Computed values

Formula & Symmetry & Functional & Result \\
\hline
monoclinic MnLi2Br5 & Cm, #8 & r²SCAN+U+rVV10 shifted to the HSE06 gap & 589 nm refractive index for polarization 6° off the c-axis 1.84; refractive index at 589 nm for light polarized along b 3.03; refractive index at 589 nm for light polarized almost perpendicular to the bc plane 2.77 \\
triclinic C32H36N2 & P-1, #2 & r²SCAN+rVV10 shifted to the HSE06 gap & n(589 nm) at 51° from the b axis 1.60; 589 nm refractive index for polarization 28° off the c-axis 1.91; refractive index at 589 nm for light polarized at 37° to a 3.11 \\
monoclinic ReK2RbCs2O6 & C2/m, #12 & r²SCAN shifted to the HSE06 gap & refractive index at 589 nm for light polarized at 9° to a 2.01; refractive index at 589 nm for light polarized along b 2.02; refractive index approximately perpendicular to (001) at a wavelength of 589 nm 2.08 \\
YZn3As3 & Pnma & r²SCAN shifted to the HSE06 gap & n (E ∥ a, λ = 589 nm) 5.25; refractive index at 589 nm for light polarized along b 4.33; refractive index along the c axis at 589 nm 4.69 \\
trigonal InNaF4 & P31, #144 & r²SCAN shifted to the HSE06 gap & n⊥c (λ = 589 nm) 1.47; refractive index along the c axis at 589 nm 1.45 \\
monoclinic NaSnO5As & C2/c, #15 & r²SCAN shifted to the HSE06 gap & refractive index at 589 nm for light polarized almost perpendicular to the bc plane 1.76; refractive index at 589 nm for light polarized along b 1.79; 589 nm refractive index for polarization 10° off the c-axis 1.81 \\
monoclinic C8H6N3NaO2 & C2/c, #15 & r²SCAN+rVV10 shifted to the HSE06 gap & 589 nm refractive index for polarization 29° off the c-axis 1.77; refractive index at 589 nm for light polarized along b 1.78; refractive index at 589 nm for light polarized at 25° to a 1.93 \\
Tl2(SH)Cl & P21/m & r²SCAN+rVV10 shifted to the HSE06 gap & 589 nm refractive index for polarization 25° off the c-axis 2.46; refractive index at 589 nm for light polarized at 47° to a 2.62; refractive index at 589 nm for light polarized along b 2.78 \\
monoclinic VTa2Se2S4 & Cm, #8 & r²SCAN+rVV10 shifted to the HSE06 gap & refractive index at 589 nm normal to the ab plane 2.82; n(589 nm) at 14° from the b axis 3.31; refractive index at 589 nm for light polarized at 14° to a 3.43 \\
double perovskite RuGdSr2O6 & - & r²SCAN shifted to the HSE06 gap & refractive index along a* (λ = 589 nm) 2.36; 589 nm refractive index for polarization 19° off the c-axis 2.38; n(589 nm) at 19° from the b axis 2.39 \\
C11H15N3O4S & P-1 & r²SCAN+rVV10 shifted to the HSE06 gap & 589 nm refractive index for polarization 18° off the c-axis 1.66; refractive index at 589 nm for light polarized at 36° to a 1.83; n(589 nm) at 36° from the b axis 1.88 \\
rhombohedral WMnLi2O6 & R3, #146 & r²SCAN+U shifted to the HSE06 gap & n⊥c (λ = 589 nm) 2.67; refractive index along the c axis at 589 nm 2.76 \\